Calculated properties

We ran HSE06 on vacant O site near the boundary between non-crystalline Al2O3 and non-crystalline SiO2 (1.2 Å into the a-Al2O3 from interface 1) (remark: one site in one model; a metastable level; the glass itself may hold the carrier; the defect moves or rebonds away from this site; this method missed its lab check) and found that its 0/-1 CTL referenced to the VBM of amorphous Al2O3 is 5.19 eV and its -1/-2 CTL referenced to the VBM of amorphous Al2O3 is 4.93 eV. We ran HSE06 on a single oxygen vacancy near the interface between (100)-oriented orthorhombic HfO2 and the amorphous Al2O3 beneath it (2.1 Å into orthorhombic HfO2 from interface 2, site bonded to 3 Hf) (remark: one site in one model; this method missed its lab check) and found that its +1/0 CTL referenced to the VBM of amorphous Al2O3 is 3.43 eV, its separation between the amorphous Al2O3 conduction-band edge and the +1/0 trap level, E_C − E_t is 2.01 eV, its Fermi energy, from the orthorhombic HfO2 VBM, at which charge states 0 and -2 are equally stable is 5.26 eV, its (0/-2) transition level below the conduction band minimum of orthorhombic HfO2 is 0.78 eV, its 0/-2 CTL referenced to the VBM of amorphous Al2O3 is 4.74 eV and its separation between the amorphous Al2O3 conduction-band edge and the 0/-2 trap level, E_C − E_t is 0.70 eV. When the Ga_As defect near the Al2O3-on-In0.5Ga0.5As(110) interface (distance into In0.5Ga0.5As from interface 1 of 5.1 Å, interface 1 being the upper (110) face of In0.5Ga0.5As against Al2O3, neighbours 2 Ga + 2 In) is calculated with HSE06 (remark: one site in one model; one charge is only metastable; this method missed its lab check), the +1/0 CTL referenced to the VBM of amorphous Al2O3 is 3.96 eV, the separation between the amorphous Al2O3 conduction-band edge and the +1/0 trap level, E_C − E_t is 1.48 eV, the (-1/-2) charge transition level above the VBM of In0.5Ga0.5As is 0.58 eV, the trap depth below the In0.5Ga0.5As conduction band edge, -1/-2 transition is -0.06 eV, the -1/-2 CTL referenced to the VBM of amorphous Al2O3 is 4.63 eV and the separation between the amorphous Al2O3 conduction-band edge and the -1/-2 trap level, E_C − E_t is 0.80 eV. When Ga substituting for As near the interface of Al2O3 with As-terminated GaAs(001) (1.5 Å into the GaAs from interface 2, the lower As-terminated (001) face of GaAs against Al2O3, at a site bonded to 1 Al + 1 As + 2 Ga) is calculated with HSE06 (remark: one site in one model; a metastable level; includes a wider rearrangement of the stack; not converged with the cell's size; this method missed its lab check), the +1/0 CTL referenced to the VBM of amorphous Al2O3 is 3.99 eV and the separation between the amorphous Al2O3 conduction-band edge and the +1/0 trap level, E_C − E_t is 1.45 eV.